Calculated properties

Within PBE, ordered InP₀.₂As₀.₈ (R3m) is found to have a volume of 29.0 Å³/atom.

Te₅Se(100) (P2) (17.4 Å thick film) was studied in HSE06@PBE, where its calculated band gap equals 0.75 eV.

Within PBE, Li incorporated on the Ag sublattice in AgCuIn₄ (I422) (1-in-4 replacement) is found to have a density of states within about 0.4 eV of the Fermi level of 0.365 states/eV per atom.

Within PBE+D3, a neutral Ga vacancy (site 3 of 3) in Ga₃AlP₂As₂ (P3m1) (relative to the pure elements, supercell of 32 atoms) (remark: doubtful: it includes the strain energy of another functional's geometry) is found to have a formation energy of 3.55 eV.

In the lab, bulk SiC (3C, F-43m) shows a smallest direct gap of 6.0 eV (298 K). Within rSCAN, wurtzite SiC(101̄0) (H-terminated 8.0 Å slab) is found to have a calculated smallest direct gap of 3.661 eV.

Within r²SCAN+D3(BJ)-ATM, neutral Se on the S site (next to 3 In) in InGaSSe (P3m1) (relative to the pure elements, supercell of 32 atoms) is found to have a formation energy of 0.27 eV.

Within PBEsol, Pb₂CGe(112̄0) (R3m) (4.0 Å thick film) is found to have a surface energy of 0.47 J/m2.

Within PBE0@PBE, SnSi₂(100) (I4̄m2) (H-terminated 6.1 Å slab) is found to have an ionization potential of 5.27 eV.

Within r²SCAN+D3(BJ), Cl incorporated on the S sublattice (site 3 of 3) in Hf₂SnS₆ (P3̄m1) (1-in-24 replacement) is found to have a lattice constant a of 3.625 Å, a lattice constant c of 17.69 Å, a mean distance from the doped site to its 3 nearest neighbours of 2.653 Å and a change in volume per atom of -0.345 %.

Within PBE+D3, In₃AsSb₂(010) (Imm2) (20.7 Å thick film) (remark: doubtful: the gap is so narrow that the bands may be crossed or inverted) is found to have a calculated band gap of 0.08 eV.

In experiments on CdS (P63mc), the electron affinity is 4.5 eV (n-type). Within PBE, zinc blende CdS(110) (12.4 Å thick film) is found to have an electron affinity of 4.48 eV.

Cs₂Cd₂I₅Br (I4/mmm) was studied in r²SCAN (remark: doubtful: the gap is so narrow that the bands may be inverted), where its electron effective mass equals 0.10 m_e.